Simulation summary

## VPtS2Se2 (space group P-3m1)
PBE+D3(BJ) results
density of states within about 0.4 eV of the Fermi energy: 0.470 states/eV per atom
spin polarization near E_F: 65.41 %
maximum spin magnetic moment on a single atom: 1.276 Bohr magnetons

## Bi2Te (space group P-3m1), +1.5% biaxial strain in the (0001) plane
GGA-PBE results
remark: doubtful
density of states within about 0.4 eV of the Fermi energy: 0.563 states/eV per atom

## TiTaNbC3 (space group Pm)
r²SCAN results
density of states within about 0.4 eV of the Fermi energy: 0.308 states/eV per atom

## MgTi4O8 (space group R-3m), +1.5% biaxial strain in the (0001) plane, other dimensions held
GFN1-xTB (tight binding) results
density of states within about 0.4 eV of the Fermi energy: 0.652 states/eV per atom
strain energy: 3.680 meV/atom
direction-averaged in-plane stress σ_ip (positive for tension): 3.733 GPa

## TaNbN2 (space group Pm)
r²SCAN results
density of states within about 0.4 eV of the Fermi energy: 0.072 states/eV per atom

## Ti4Pt3PdSi8 (space group Pm)
BLYP results
density of states within about 0.4 eV of the Fermi energy: 0.569 states/eV per atom

## ordered Hf0.25Ti0.75Si2 (space group Amm2), -3% biaxial strain in the (100) plane, other dimensions held
r2SCAN+rVV10 results
density of states within about 0.4 eV of the Fermi energy: 0.227 states/eV per atom

## Nb2WMoS8 (space group Pmm2), +2% biaxial strain in the (010) plane, other dimensions held
r2SCAN+D3(BJ) results
density of states within about 0.4 eV of the Fermi energy: 0.386 states/eV per atom
strain energy: 12.69 meV/atom
direction-averaged in-plane stress σ_ip (positive for tension): 5.145 GPa